| compound | symmetry | case | method | remark | result |
|---|---|---|---|---|---|
| orthorhombic Ru6Ga5P | Immm, No. 71 | - | GGA-PBEsol | - | average DOS within approximately ±0.4 eV of the Fermi level 0.661 states/eV per atom; polycrystalline shear modulus in the Voigt-Reuss-Hill approximation 88.98 GPa; Young's modulus E in the Hill approximation 236.7 GPa; isotropic Poisson ratio (VRH) 0.330; longitudinal wave velocity of the polycrystalline aggregate 5.809 km s⁻¹; transverse sound velocity vt of the polycrystalline aggregate 2.927 km s⁻¹ |
| rhombohedral LaY3Zn3Ga | R3m, No. 160 | R3m order with 25% unlike pairs | SevenNet-0 (machine-learned potential) | - | average volume per atom 23.9 A^3/atom |
| tetragonal Rh3Ag2Cu2 | I4mm, No. 107 | - | r²SCAN | - | average DOS within approximately ±0.2 eV of the Fermi level 0.916 states/eV per atom |
| hexagonal VCu3 | P63/mmc, No. 194 | - | GGA-PBEsol | not the ground state | ΔEf 0.20 eV per atom |